Calculated properties

Within r²SCANh, hexagonal RbLuS2 (P63/mmc) is found to have a calculated smallest direct gap of 4.120 eV. In3Al2BP6 (P3m1) was studied in DFT (r2SCAN), where its lattice parameter a equals 3.926 angstrom, its cell parameter along the c axis equals 19.42 angstrom, its ρ_calc equals 3.811 g/cm³ and its mean NN distance equals 2.329 angstrom. tetragonal Cd3MnS3Se (P4/mmm) was studied in DFT (PBEsol) (remark: not the ground state), where its ΔE_f equals -0.45 eV per atom. Within DFT (r2SCAN), Si6C5Sn (P3m1) (at 1.5 GPa) is found to have an electronic DOS in a window of about ±0.4 eV centered on the Fermi energy of 0.224 states/eV per atom. Within HSEsol, cubic platinum diphosphide (Pa-3) (lattice parameters set to PtAs2 values) is found to have a calculated smallest direct gap of 1.457 eV. Within DFT-LDA, orthorhombic Sc3YGaN5 (Imm2) (remark: doubtful: it includes the strain energy of another functional's geometry) is found to have a ΔE_f of -2.04 eV per atom. monoclinic C7H11NO4 (P21) (2 GPa) was studied in DD-r²SCANH, where its calculated smallest direct gap equals 8.296 eV. orthorhombic CoPt6Cu5 (Immm) was studied in PBEsol+DMFT, where its largest screened d-shell local moment in the paramagnetic phase equals 1.782 μB and its largest instantaneous d-shell magnetic moment equals 1.987 μB. cubic ZrIr7 (Fm-3m) (uniaxially strained by -2% along [110]) was studied in rMS-RPBEl, where its electronic DOS in a window of about ±0.2 eV centered on the Fermi energy equals 0.716 states/eV per atom. Within MACE-MPA-0 (machine-learned potential), rhombohedral GaAsO3 (R3m) is found to have a lowest zone-centre optic mode frequency (negative when imaginary) of 180.1 cm^-1. rhombohedral Mg4Pt2PdZn (R-3m) was studied in DFT (PBEsol), where its bulk modulus B equals 104 GPa. Within DFT (PBEsol), Nb11W (Immm) (+0.75% uniaxial strain along [010]) is found to have a calculated energy gap of 0.00 eV.